{"compound": "TaSi₅C₅Sn", "space_group": "P3", "system": "-3% strain applied along the [112̄0] axis", "method": "PBE", "mean atomic volume [Å3/atom]": 12.3}